First-principles data

Task: estimate the DFT (r2SCAN) result for LaRhAl$_2$ in Cmcm, #63.
Answer: interband ε2 (3 eV) 13 and interband ε2 (5 eV) 7.1

Task: estimate the r2SCAN+rVV10 result for La$_3$Y$_2$Se$_6$ in R-3m, #166.
Answer: interband ε2 (3 eV) 3.3 and interband ε2 (5 eV) 7.9

Q: What does DFT (r2SCAN) give for LaNi3Ga4 in P4/mmm?
A: The interband ε2 (0.5 eV) is 98, the interband ε2 (0.75 eV) is 43, the interband ε2 (1 eV) is 33, the interband ε2 (1.25 eV) is 23, the interband ε2 (1.5 eV) is 19 and the interband ε2 (2 eV) is 15.

Q: What does DFT (r2SCAN) give for CaPd$_2$Pt$_3$ in P6/mmm, #191?
A: The interband ε2 (0.5 eV) is 96, the interband ε2 (0.75 eV) is 34, the interband ε2 (1 eV) is 52, the interband ε2 (1.25 eV) is 35, the interband ε2 (1.5 eV) is 31 and the interband ε2 (2 eV) is 20.

Q: What does DFT (r2SCAN) give for BaMgRhIn$_2$ in P4/mmm, #123?
A: The interband ε2 (0.5 eV) is 9.9, the interband ε2 (0.75 eV) is 10, the interband ε2 (1 eV) is 12, the interband ε2 (1.25 eV) is 16, the interband ε2 (1.5 eV) is 16 and the interband ε2 (2 eV) is 16.

Task: estimate the DFT (r2SCAN) result for BaPdGe3 in Cmcm.
Answer: interband ε2 (3 eV) 12 and interband ε2 (5 eV) 7.5

Q: What does r2SCAN+rVV10 give for La$_6$Ge$_2$SbSe$_3$ in C2/m, #12?
A: The interband ε2 (0.5 eV) is 0.76, the interband ε2 (0.75 eV) is 2.9, the interband ε2 (1 eV) is 6.8, the interband ε2 (1.25 eV) is 8.8, the interband ε2 (1.5 eV) is 9.2 and the interband ε2 (2 eV) is 7.0.

Q: What does DFT (r2SCAN) give for PdCu$_5$Al$_6$ in Cmmm, #65?
A: The interband ε2 (3 eV) is 15 and the interband ε2 (5 eV) is 5.4.

Task: estimate the r2SCAN+rVV10 result for Bi$_2$SbSe$_4$ in C2/m, #12.
Answer: interband ε2 (3 eV) 20 and interband ε2 (5 eV) 7.5

Q: What does DFT (r2SCAN) give for Ni$_3$SiB in C2/m, #12?
A: The interband ε2 (3 eV) is 12 and the interband ε2 (5 eV) is 9.6.

Task: estimate the DFT (r2SCAN) result for Sc$_3$Ni$_7$Si$_4$ in C2/m, #12.
Answer: interband ε2 (3 eV) 12 and interband ε2 (5 eV) 7.7

Q: What does DFT (r2SCAN) give for Sr$_2$Ag$_2$Zn$_{15}$ in R-3m, #166?
A: The interband ε2 (0.5 eV) is 105, the interband ε2 (0.75 eV) is 78, the interband ε2 (1 eV) is 55, the interband ε2 (1.25 eV) is 37, the interband ε2 (1.5 eV) is 29 and the interband ε2 (2 eV) is 22.

Task: estimate the DFT (r2SCAN) result for TiRh$_3$Ga$_2$ in Cmmm, #65.
Answer: interband ε2 (0.5 eV) 30, interband ε2 (0.75 eV) 21, interband ε2 (1 eV) 22, interband ε2 (1.25 eV) 16, interband ε2 (1.5 eV) 17 and interband ε2 (2 eV) 18

Q: What does DFT (r2SCAN) give for V$_3$CoRu$_2$ in P4/mmm, #123?
A: The interband ε2 (3 eV) is 32 and the interband ε2 (5 eV) is 12.

Q: What does DFT (r2SCAN) give for Pd$_8$ZnSb$_2$ in Immm, #71?
A: The interband ε2 (3 eV) is 9.1 and the interband ε2 (5 eV) is 5.8.

Task: estimate the DFT (r2SCAN) result for TaAl in Cmmm, #65.
Answer: interband ε2 (3 eV) 13 and interband ε2 (5 eV) 9.2

Task: estimate the DFT (r2SCAN) result for CeNi$_4$Cd in F-43m, #216.
Answer: interband ε2 (3 eV) 14 and interband ε2 (5 eV) 10

Q: What does DFT (r2SCAN) give for ordered BaPt$_3$Sn$_{0.5}$Si$_{0.5}$ in C2/m, #12?
A: The interband ε2 (0.5 eV) is 46, the interband ε2 (0.75 eV) is 39, the interband ε2 (1 eV) is 26, the interband ε2 (1.25 eV) is 20, the interband ε2 (1.5 eV) is 21 and the interband ε2 (2 eV) is 21.

Q: What does DFT (r2SCAN) give for ScHf$_2$N$_3$ in P-3m1, #164?
A: The interband ε2 (0.5 eV) is 50, the interband ε2 (0.75 eV) is 21, the interband ε2 (1 eV) is 6.6, the interband ε2 (1.25 eV) is 3.1, the interband ε2 (1.5 eV) is 1.7 and the interband ε2 (2 eV) is 0.73.

Q: What does DFT (r2SCAN) give for CaSc$_2$Pd$_4$Ge$_4$ in Immm, #71?
A: The interband ε2 (0.5 eV) is 30, the interband ε2 (0.75 eV) is 21, the interband ε2 (1 eV) is 15, the interband ε2 (1.25 eV) is 20, the interband ε2 (1.5 eV) is 22 and the interband ε2 (2 eV) is 18.

Task: estimate the DFT (r2SCAN) result for Zr$_5$In$_3$ in Cmmm, #65.
Answer: interband ε2 (3 eV) 14 and interband ε2 (5 eV) 8.3

Task: estimate the DFT (r2SCAN) result for ZnIn$_4$ in I4/m, #87.
Answer: interband ε2 (0.5 eV) 91, interband ε2 (0.75 eV) 39, interband ε2 (1 eV) 31, interband ε2 (1.25 eV) 41, interband ε2 (1.5 eV) 32 and interband ε2 (2 eV) 12

Q: What does DFT (r2SCAN) give for Sc$_5$Rh$_6$Sn in Cmmm, #65?
A: The interband ε2 (0.5 eV) is 74, the interband ε2 (0.75 eV) is 49, the interband ε2 (1 eV) is 31, the interband ε2 (1.25 eV) is 27, the interband ε2 (1.5 eV) is 21 and the interband ε2 (2 eV) is 13.

Task: estimate the DFT (r2SCAN) result for Ca$_2$Cu$_7$Zn$_3$ in P2/m, #10.
Answer: interband ε2 (0.5 eV) 100, interband ε2 (0.75 eV) 36, interband ε2 (1 eV) 22, interband ε2 (1.25 eV) 17, interband ε2 (1.5 eV) 11 and interband ε2 (2 eV) 5.6